Task: estimate the r²SCAN result for a Sr_Al center in luzonite-type AlAs₄Ga₃ (alloy with an ordered atomic arrangement) (remark: the spin is unsure; a lower state may be missing).
Answer: unpaired electron count at charge 0 1, unpaired electron count at charge -1 0.0 and m_loc(Sr), q = 0, PAW-sphere projection 0.05 μ_B

Q: What does TASK give for HfO₂/GaN(0001) interface with a nearby oxygen vacancy (amorphous HfO₂ on GaN(000-1) (N face), interface no. 2, 1.9 Å from the interface into the HfO₂, site with 2 Hf nearest neighbours) (remark: one site in one model; one charge is only metastable; a nearby site is lower; a lower state of another sort isn't counted; includes a wider rearrangement of the stack; not converged with the cell's size; a lower structure may be missing; the same calculation in HSE06 missed its lab check)?
A: The thermodynamic charge transition level ε(+2/+1) referenced to the GaN valence band maximum is 3.16 eV and the thermodynamic charge transition level ε(+2/-1) referenced to the GaN valence band maximum is 3.21 eV.

Q: What does rev-vdW-DF2 give for outward diffusion of H at the TiN(100) surface (the most weakly bound atom of an adsorbed layer of 9.8 H atoms/nm² (7 per cell), with the others left on the surface, from its most stable site 2.15 to 4.3 Å deep to that up to 2.15 Å deep) (remark: not checked against measurements)?
A: The ZPE-uncorrected overall barrier is 0.40 eV, the shift in activation energy due to zero-point vibrations is -0.07 eV and the frequency prefactor evaluated at 300 °C is 1.1e+13 s⁻¹.

Q: What does r²SCAN give for an O atom (bonded to 4 In; to 3 In without the defect; 2.79 Å from the defect) at an O vacancy holding two H (charge 0; as two H on metals; the missing O was bonded to 2 Ga and 1 Zn; nearest metals Ga at 1.6 Å, Ga at 2.1 Å, Zn at 2.1 Å, Ga at 3.2 Å and In at 3.5 Å) in amorphous InGaZnO_x (In/Ga/Zn molar ratio 10/1/1) (remark: such values missed their lab check; a learned potential made the glass; includes a lasting rearrangement of the glass)?
A: The ¹⁷O quadrupolar coupling constant C_Q is 2.41 MHz and the electric field gradient asymmetry parameter is 0.64.

Task: estimate the DD-r²SCAN result for a Na_Ca-V_F pair in fluorite CaF₂ (lowest-energy configuration for each charge state) (remark: the supercell may bias an open shell's anisotropy; not checked against measurements).
Answer: one third of the trace of the isotropic elastic dipole tensor, Tr(P)/3, in the -1 charge state with the Fermi energy at the valence-band edge (positive if the defect expands the lattice) 3.0 eV

Task: estimate the r²SCAN+rVV10 result for Mg/Hf co-substituted wurtzite Al₀.₆₇Sc₀.₃₃N with cation-site fractions of 4.17% Mg and 4.17% Hf (stress-free, single Al₂₈Sc₁₆Hf₂Mg₂N₄₈ special quasirandom structure, lowest-barrier path found without constraints for polarization reversal in 48 formula units) (remark: not checked against measurements; its saddle is one of uniform reversal).
Answer: ferroelectric switching barrier 45.2 meV per formula unit

Task: estimate the HSE result for a Kᵢ center in rutile GeO₂ (ground-state configuration along the migration path) (remark: not checked against measurements).
Answer: algebraically smallest eigenvalue of P_ij, the elastic dipole tensor, in the +1 charge state with E_F at the valence-band edge (positive if the crystal expands) 13.6 eV, P_2 (principal elastic dipole components ordered P_1 ≤ P_2 ≤ P_3, positive = expansive), q = +1, E_F = E_VBM 45.9 eV and largest principal value of the elastic dipole tensor in charge state +1 with the Fermi level at the VBM (positive for lattice expansion) 45.9 eV

Q: What does RPBE ΔSCF on r²SCAN+rVV10 geometries give for a surface Ni atom (bonded to 5 Si, and to C and Ni of the adsorbate; 0.3 Å above the adsorbate-free surface's top heavy atom) beside intact adsorbed Ni(CO)4 on bare (010) surface of NiSi (space group Pnma, b < a and b < c) (areal coverage of 0.89 per square nanometer) (remark: its lab check passed, but had no case like this; the thin slab distorts; the surface is metastable, as it has a lower form; partly dissociated, with a bond stretched by over 18%; its calibration, in a metal, may not carry over; at best metastable, as a reacted form is lower)?
A: The Ni 2p3/2 binding energy (referenced to the Fermi level, calibrated to one measured line) is 853.36 eV.

Task: estimate the HSE result for an Al_Si-Hᵢ pair in β-N₄Si₃ (net magnetization 0 μB (q = 0), 1 μB (q = -1), metastable geometry for q = 0) (remark: a lower electronic state was found; one charge is never the lowest (negative U); one vibration describes it poorly; from an extrapolated curve; such values missed their lab check).
Answer: Huang–Rhys factor in charge state -1, starting from the geometry of charge state 0 39

Task: estimate the rev-vdW-DF2 result for the band of the skeletal bend at CH bonded to two C and Ru (mixed with the antisymmetric Ru-C stretch of CH bonded to two C and Ru; the lower in wavenumber of 2 such; 2 modes per cell) at the reacting site before the step O-Ru(C5H5)* + H2O → O-Ru(OH)* + CpH (earlier: RuCp2 binds at O-H and loses Cp as CpH) on low-cristobalite SiO₂(101) (single-silanol coverage: 4.9 nm⁻²) (in-plane cell area of 1.6 nm²) (remark: not checked against measurements).
Answer: IR band intensity per simulation cell (electric field along the surface normal) 1.6 km/mol

Task: estimate the GGA-PBEsol result for the band of the skeletal bend at N bonded to two C and two Cu (mixed with the rock of CH3 bonded to N; symmetric Cu-N stretch of N bonded to two C and two Cu; one mode per cell) at the reacting site after the step SiMe3(NMe2) → SiMe3* + NMe2* on bare (100)-oriented Cu (in-plane cell area of 1.0 nm²) (remark: not checked against measurements; the product may have lower forms).
Answer: IR band intensity per simulation cell (electric field along the surface normal) 0.2 km/mol

Task: estimate the r²SCAN+rVV10 result for methanol on the bare GaSb(110) surface (coverage 0.63 × 10¹⁴ cm⁻², molecular state).
Answer: minimum O-Ga distance between adsorbate O and surface Ga 2.12 Å, largest C-O bond length change, adsorbed minus free molecule 0.022 Å, largest O-H bond length change, adsorbed minus free molecule 0.016 Å and largest C-H bond length change, adsorbed minus free molecule -0.006 Å

Q: What does r²SCAN molecular dynamics give for the recoil ejection of Si from the surface of bare 4H-SiC(11-20) (kick along the outward normal to the Si atom, which has 3 Si-C bonds to the surface and lies 0.23 Å below the highest atom, 1.07 nm² cell at 0 K, one trajectory after a recoil of 14.0 eV)?
A: The peak restoring force on Si is 4.98 eV/Å, the vertical rise Δz of Si at maximum force is 2.05 Å, the polar emission angle as the Si comes clear of the surface is 40 degrees, the lateral translational energy of Si upon detachment from the surface is 0.56 eV, the substrate kinetic energy as the silicon atom escapes from the surface is 0.98 eV and the maximum atomic displacement in the slab as the Si atom clears the surface is 0.72 Å.

Q: What does RPBE on r²SCAN+rVV10 geometries give for a shorted capacitor of wurtzite AlN (0001) on Pt(111) and under Ti-ended TiN(111) (8 cation planes thick, fcc Pt and rock-salt TiN strained to fit the film, abrupt single-domain model, polarized away from the top interface) (remark: the same calculation in HSE06 missed its lab check)?
A: The electron barrier Φ_e at the interface with negative bound polarization charge is 1.86 eV, the electron Schottky barrier height with polarization pointing toward the interface is 3.06 eV, the hole SBH at the interface on the tail side of the polarization vector is 2.52 eV and the hole SBH at the interface on the head side of the polarization vector is 1.32 eV.

Task: estimate the harmonic transition-state theory on RPBE//rev-vdW-DF2 result for the reaction Ti(N(CH3)2)2Cl2* → Ti(N(CH3)2)Cl2* + N(CH3)2* on Al-terminated Al3Ti(110) precovered with 2.9 N(CH3)2 per nm² (in-plane cell area 1.4 nm²) (remark: the layer rearranges into a higher form than its reference, and a lower one may exist; may be too fast, as any rise to the separated fragments isn't counted; the reactant is unbound in this method, so this means little).
Answer: log10(k_1/s⁻¹), forward step, T = 200 °C -0.6, log10(k_1/s⁻¹), forward step, T = 300 °C 1.6 and log10(k_1/s⁻¹), forward step, T = 400 °C 3.1

Q: What does r²SCAN+rVV10 give for a Gd_Mg center in tetragonal MgSe₂Zn in No. 115 (alloy with an ordered atomic arrangement)?
A: The Bader charge of the Gd atom in charge state +1 is 1.85 e.